When Cd$_2$ZnS$_2$Se (P3m1) (+4.5% [0001]/[1-100] shear strain) is calculated with GGA-PBE, the mean nearest-neighbour distance is 2.510 angstrom, the smallest first-neighbour distance of zinc is 2.467 angstrom and the maximum first-shell bond length around zinc is 2.487 angstrom.
When cubic perovskite barium zirconate (in the SrZrO$_3$ lattice) is calculated with GGA-PBE, the mean nearest-neighbour distance is 2.260 angstrom and the average Ba-site bond length (12 nearest neighbors) is 2.952 angstrom.
We ran GGA-PBEsol on Rb$_4$TiPtBr$_{12}$ (P-3m1) (+1.6% biaxial strain in (0001), no Poisson relaxation) and found that its mean nearest-neighbour distance is 2.725 angstrom, its smallest first-neighbour distance of bromine is 2.475 angstrom and its maximum first-shell bond length around bromine is 2.506 angstrom.
When rutile hafnium oxide is calculated with GGA-PBEsol (remark: doubtful), the mean nearest-neighbour distance is 2.076 angstrom, the a is 4.811 angstrom and the average Hf-site bond length (6 nearest neighbors) is 2.077 angstrom.
We ran GGA-PBE on a nanosheet of InCl (indium(I) chloride) and found that its mean nearest-neighbour distance is 2.852 angstrom, its height difference Δz between the highest and lowest atoms is 3.400 angstrom, its a is 4.434 angstrom and its average Cl-site bond length (5 nearest neighbors) is 3.117 angstrom.
We ran GGA-PBE on Co$_4$HfNbSi$_4$ (Cmmm) (+2.4% biaxial strain in (010), no Poisson relaxation) and found that its mean nearest-neighbour distance is 2.393 angstrom, its smallest first-neighbour distance of hafnium is 2.914 angstrom and its maximum first-shell bond length around hafnium is 3.078 angstrom.
When BaPbZr$_2$O$_6$ (Pmm2) (+1% strain along [001], no Poisson relaxation) is calculated with GGA-PBEsol, the mean nearest-neighbour distance is 2.164 angstrom, the smallest first-neighbour distance of zirconium is 2.005 angstrom and the maximum first-shell bond length around zirconium is 2.196 angstrom.
We ran GGA-PBE on AlSc$_3$O$_6$ (R3) (+3% strain along [0001], no Poisson relaxation) and found that its mean nearest-neighbour distance is 2.009 angstrom, its smallest first-neighbour distance of scandium is 2.051 angstrom and its maximum first-shell bond length around scandium is 2.262 angstrom.
When TaNbO$_5$ (Pm) (+2% strain along [100], no Poisson relaxation) is calculated with GGA-PBEsol, the mean nearest-neighbour distance is 1.926 angstrom, the smallest first-neighbour distance of tantalum is 1.929 angstrom and the maximum first-shell bond length around tantalum is 2.151 angstrom.
When Ni$_2$OSI$_2$ (Pmm2) (+3.6% [010]/[001] shear strain) is calculated with rev-vdW-DF2, the mean nearest-neighbour distance is 2.349 angstrom, the smallest first-neighbour distance of sulfur is 2.243 angstrom and the maximum first-shell bond length around sulfur is 2.352 angstrom.
When TiTaCoAl (Pmmm) (+2.25% [001]/[100] shear strain) is calculated with GGA-PBE, the mean nearest-neighbour distance is 2.689 angstrom, the smallest first-neighbour distance of titanium is 2.689 angstrom and the maximum first-shell bond length around titanium is 2.876 angstrom.
When Cu$_3$TeS$_3$Cl (R3m) (-2.4% biaxial strain in (10-10), no Poisson relaxation) is calculated with GGA-PBE, the mean nearest-neighbour distance is 2.303 angstrom, the smallest first-neighbour distance of chlorine is 2.446 angstrom and the maximum first-shell bond length around chlorine is 2.455 angstrom.
We ran GGA-PBEsol on B2 CoFe (Pm-3m) (-3% biaxial strain in (001), no Poisson relaxation) and found that its mean nearest-neighbour distance is 2.376 angstrom, its smallest first-neighbour distance of iron is 2.376 angstrom and its maximum first-shell bond length around iron is 2.376 angstrom.
When Au2PdInSn4 (P2/m) (+1.5% biaxial strain in the (001) plane, other dimensions held) is calculated with r²SCAN, the mean nearest-neighbour distance is 2.783 angstrom, the smallest first-neighbour distance of palladium is 2.720 angstrom and the maximum first-shell bond length around palladium is 2.837 angstrom.
We ran GGA-PBE on TiFe$_3$O$_6$ (R3) (+2% biaxial strain in (0001), no Poisson relaxation) and found that its mean nearest-neighbour distance is 1.956 angstrom and its maximum first-shell bond length around iron is 2.223 angstrom.
When MnNiP$_2$S$_6$ (C2) (+2.4% biaxial strain in (001), no Poisson relaxation) is calculated with rev-vdW-DF2, the mean nearest-neighbour distance is 2.154 angstrom, the smallest first-neighbour distance of sulfur is 2.060 angstrom and the maximum first-shell bond length around sulfur is 2.063 angstrom.
We ran r2SCAN+D3(BJ) on Cd$_3$Br$_4$Cl$_2$ (P-1) (-3.6% biaxial strain in (100), no Poisson relaxation) and found that its mean nearest-neighbour distance is 2.677 angstrom, its smallest first-neighbour distance of bromine is 2.734 angstrom and its maximum first-shell bond length around bromine is 2.754 angstrom.
We ran GGA-PBEsol on a nanosheet of GeS (germanium monosulfide) and found that its mean nearest-neighbour distance is 2.379 angstrom, its height difference Δz between the highest and lowest atoms is 2.407 angstrom, its a is 3.752 angstrom, its unit-cell edge length b is 3.981 angstrom and its average S-site bond length (3 nearest neighbors) is 2.471 angstrom.
We ran GGA-PBE on Sr2RuTiO6 (P4/mmm) (+1.6% biaxial strain in the (001) plane, other dimensions held) and found that its mean nearest-neighbour distance is 2.142 angstrom, its smallest first-neighbour distance of strontium is 2.789 angstrom and its maximum first-shell bond length around strontium is 2.846 angstrom.
When In$_3$GaAs$_4$ (R3m) (+1.6% biaxial strain in (0001), no Poisson relaxation) is calculated with r²SCAN, the mean nearest-neighbour distance is 2.597 angstrom, the smallest first-neighbour distance of gallium is 2.468 angstrom and the maximum first-shell bond length around gallium is 2.595 angstrom.
When α-tin (+1.6% strain along [001], no Poisson relaxation) is calculated with GGA-PBE, the mean nearest-neighbour distance is 2.898 angstrom, the smallest first-neighbour distance of tin is 2.898 angstrom and the maximum first-shell bond length around tin is 2.898 angstrom.
When a sheet of SnPt2Se6 (+1% biaxial strain in its plane) is calculated with GGA-PBEsol, the mean nearest-neighbour distance is 2.526 angstrom, the height difference Δz between the highest and lowest atoms is 2.977 angstrom, the smallest first-neighbour distance of selenium is 2.500 angstrom and the maximum first-shell bond length around selenium is 2.712 angstrom.
When GeSi$_2$O$_6$ (C2/c) (in the SnSi$_2$O$_6$ lattice) is calculated with r²SCAN, the mean nearest-neighbour distance is 1.659 angstrom and the average Ge-site bond length (6 nearest neighbors) is 1.989 angstrom.
When In$_2$Ga$_3$AlAs$_6$ (Cm) (+2% strain along [100], no Poisson relaxation) is calculated with GGA-PBEsol, the mean nearest-neighbour distance is 2.497 angstrom, the smallest first-neighbour distance of arsenic is 2.443 angstrom and the maximum first-shell bond length around arsenic is 2.654 angstrom.